Computed values

crystal; symmetry; functional; remark; bulk modulus K [GPa]
Pd₆Cu₅Ge; Cmmm, #65; DFT (PBEsol); -; 186
AgCd2TlS4; I-42m; r2SCAN meta-GGA; -; 58
BaSr₅S₂Te₂Se₂; Pm, #6; DFT (PBEsol); -; 43
BaCuSi; P4/nmm, #129; DFT (PBEsol); -; 21
K₂Mg₂AsSb; P4mm, #99; r2SCAN meta-GGA; -; 27
TiTaFeCo; F4̄3m, #216; EAM (force field); -; 162
RuCuAl3; I4mm; DFT (PBEsol); -; 154
CdHg2Se3; Cmc21; PET-OMAD-S+D3(BJ) (machine-learned potential); -; 56
Ba2SrGe6; Immm; PET-OMat-S (machine-learned potential); -; 31
Ba3CaAu2O4Cl2; Pm; HSE06 hybrid DFT; -; 45
PtAu; Pmmn, #59; r2SCAN meta-GGA; -; 203
MgMn2Cl6; C2/m; rVV10; not the ground state; 26